## short-circuited W(110)/HfO$_2$(001)/W(110) capacitor with a polar Pca2_1 film, 8 cation planes thick, bcc W strained to fit the film, abrupt single-domain model, polarization counted from cubic fluorite, with 1/2 O removed for each outermost cation at its top interface, polarized away from the top interface
LDA on r²SCAN+rVV10 geometries results
remark: not checked against measurements; includes any change in the interface's reconstruction
uncorrected energy cost of removing oxygen from the stoichiometric interface, with O$_2$ at 0 K as reference: 4.67 eV per O removed

## a shorted capacitor of polar (Pca21) HfO2 (001) between Mo(110) electrodes, 8 cation planes thick, bcc Mo strained to fit the film, abrupt single-domain model, polarization counted from cubic fluorite, with 1/2 O removed for each outermost cation at its top interface, polarized away from the top interface
r²SCAN+rVV10 results
remark: not checked against measurements; includes any change in the interface's reconstruction
uncorrected energy cost of removing oxygen from the stoichiometric interface, with O$_2$ at 0 K as reference: 4.55 eV per O removed

## MFM capacitor at 0 V (ferroelectric: Pca21 Hf$_{0.5}$Zr$_{0.5}$O$_2$ (111), both electrodes: Pt (111)), 6 cation planes thick, ordered alloy, fcc Pt strained to fit the film, abrupt single-domain model, polarization counted from cubic fluorite, with 1 O removed for each outermost cation at its top interface, polarized toward the top interface
PBEsol with a finer k-mesh on r²SCAN+rVV10 geometries results
remark: not checked against measurements; an electrode reconstructed; the film became polar in the plane at an interface; an electrode reconstructed in the reference capacitor; includes any change in the interface's reconstruction
uncorrected energy cost of removing oxygen from the stoichiometric interface, with O$_2$ at 0 K as reference: 3.28 eV per O removed

## Pca2_1 Hf$_{0.5}$Zr$_{0.5}$O$_2$(001) ferroelectric capacitor with Si-terminated CoSi$_2$(001) electrodes under short-circuit boundary conditions, 8 cation planes thick, ordered alloy, fluorite-type CoSi2 strained to fit the film, abrupt single-domain model, polarization counted from cubic fluorite, with 1/2 O removed for each outermost cation at its top interface, polarized toward the top interface
r²SCAN+rVV10 results
remark: not checked against measurements; the electrode is strained by up to 5.1%; includes any change in the interface's reconstruction
uncorrected energy cost of removing oxygen from the stoichiometric interface, with O$_2$ at 0 K as reference: 4.84 eV per O removed